DFT results

amorphous oxide with a metal composition of In:Ga:Zn = 5:1:3, Zn atom (bonded to 4 O at 1.90 to 2.06 Å), defect-free, quenched sample 3 by LAK on r²SCAN geometries (remark: such values missed their lab check; a learned potential made the glass) -> ⁶⁷Zn quadrupolar coupling constant C_Q 27.7 MHz
InGaZnO4 in the amorphous phase, Ga atom (bonded to 4 O; 3.88 Å from the defect) at interstitial H (charge -1; as a hydroxyl; nearest metals Ga at 2.4 Å, Ga at 2.6 Å, Zn at 2.9 Å, In at 2.9 Å and Zn at 3.0 Å) by r2SCAN (remark: such values missed their lab check; a learned potential made the glass; it may ionize in a larger cell; metals trap two of the electrons, and in HSE06 such forms are almost never as stable as charge +1; includes a lasting rearrangement of the glass) -> gallium-71 quadrupolar coupling C_Q -16.1 MHz, η (EFG) 0.35
aqueous oxidation of the Ge-Ge bond of GeH3-GeH3 (a cluster model of germanium) by HO2⁻, 3 further explicit waters, etchant at 1 mol/L, one-step oxidation by PBE0-D3(BJ)/SMD//B3LYP-D4 (remark: this method missed its lab check; ωB97M-V's barriers for Ge and SiGe are far above those from measured etch rates) -> Δ‡G at 25 °C (greatest increase from the reactants or any preceding local minimum) 110.8 kJ/mol, log10 of the reaction rate per bond in 1/s from the Eyring equation at 25 °C with 1 M etchant -6.6
dissociation of adsorbed CO2 into adsorbed CO and O on Rh(111) by harmonic transition-state theory on RPBE//rev-vdW-DF2 -> log10 of the reverse rate coefficient in s⁻¹ per surface site at 300 °C, for unit coverages of the reacting species 1.3, log10 γ at 300 °C, γ = reaction probability per gas-surface collision -12.2
pair of neutral Sc and Mo atoms in vacuum, lowest electronic state found, spin-unrestricted by scalar-relativistic r²SCAN -> 2M_S at R = 0.25 Å 3, 2M_S at R = 0.3 Å 3, 2M_S at R = 0.35 Å 5, 2M_S at R = 0.4 Å 5, 2M_S at R = 0.45 Å 1, 2M_S at R = 0.5 Å 1
Co substituting for Si at the coincidence interface of B20 CoSi(001) with Ru(0001), substituting on the most open Si site, one antisite atom per 0.96 nm², matched at 5:15 surface cells, rotated by 11.6°, Ru strained by 2.5% and -1.4% by r2SCAN (remark: not checked against measurements; an idealized interface, with no sites tried inside the Ru; the host has moments that may be an artifact; the interface was relaxed in a higher electronic state) -> energy of the segregated solute minus that of the solute on a substitutional site in bulk CoSi -0.70 eV
wurtzite GaN (P63mc), interstitial Cu by DD-RSH-CAM -> nearest-neighbor Cu-N distance (charge state +2) 1.97 Å, nearest-neighbor Cu-N distance (charge state +1) 2.00 Å
Ir (Fm-3m), free-standing 0.68 nm thick (110) film, 5 atomic layers, with 9.5 F atoms/nm² adsorbed in an ordered layer on the top face, 300 K, current along [1-10] by PBEsol + non-self-consistent spin-orbit coupling on rescaled r²SCAN geometries (remark: not checked against measurements; functionals differ widely on its moments) -> G_ball/W (ΔE_F = -0.2 eV) 10.8 G₀/nm, G_ball/W (ΔE_F = -0.1 eV) 10.6 G₀/nm, G_ball/W (ΔE_F = +0.1 eV) 11.6 G₀/nm, G_ball/W (ΔE_F = +0.2 eV) 10.6 G₀/nm
bare TiN(100) slab, MoO2Cl2 adsorbed on a full inhibitor layer of ethanethiol (bound by EtSH → C2H5S* + ½ H2; 5.0 per nm²), 1.78 nm² cell, gas at 10 Pa by transition-state theory on r²SCAN+rVV10 (remark: not checked against measurements; with estimated vibrations) -> log10 of the equilibrium site occupancy (fraction of sites) by the intact molecule at 400 °C, neglecting reactions -11.2
Si, substitutional N atom next to C in an interstitial position, charge -1, C1 symmetry, local vibrational mode: the 2nd highest of 5 by r2SCAN -> harmonic vibrational frequency 736 1/cm, harmonic vibrational frequency (64-site supercell, single k-point) 703 1/cm, harmonic LVM frequency (defect nitrogen as ¹⁵N instead of ¹⁴N) 719 1/cm, harmonic frequency with ¹³C substituted for ¹²C at the defect C atom 735 1/cm
gaseous SiCl(NH2), name: amidochlorosilicon by ωB97M-V without VV10//ωB97X-D3(BJ) (remark: not checked against measurements) -> static isotropic electronic polarizability α_iso 8.12 Å^3
Mo(110) surface reaction AlH(N(CH3)2) → AlH + N(CH3)2 (all species adsorbed) by rev-vdW-DF2 (remark: this method puts whole depositions too far uphill; a bond is so stretched that an adsorbate may be little more than its pieces) -> reaction energy with each species adsorbed separately -0.01 eV
2×2-reconstructed AlN(0001) surface with N adatoms and H coverage, reaction AlCH3(g) → AlCH3* (adsorption of a growth species), 1.00 nm² cell by r²SCAN+rVV10 (remark: not checked against measurements; a bond of the slab itself opens) -> adsorbate binding energy E_b (negative if bound) -2.56 eV
gas-phase oxidative addition of H2O to Rh(acac) giving RhH(acac)(OH), acac: acetylacetonate by PBE0-D3(BJ)//ωB97X-D3(BJ) (remark: the same calculation in ωB97M-V missed its lab check on transition metals' reaction enthalpies; a ground state's spin is unsure) -> heat of reaction ΔH at 298 K -65.1 kJ/mol
an extra Zn atom in amorphous sp²-bonded BN, charge 0, mean over cells by DD-PBE0 on r²SCAN geometries (remark: not checked against measurements; the glass is a bond-switching model; charge or spin leaves the guest in some cells; an electronic state is unsure; may be too low, as a lower state was found) -> diffusion barrier for 10 Å of travel starting at the global-minimum site 3.36 eV
the gas-phase dissociative electron attachment e⁻ + AlF3(PMe3) → AlF2(PMe3) + F⁻ by B2GP-PLYP-D3(BJ)//ωB97X-D3(BJ) (remark: not checked against measurements) -> thermodynamic threshold (T = 0 K) 3.73 eV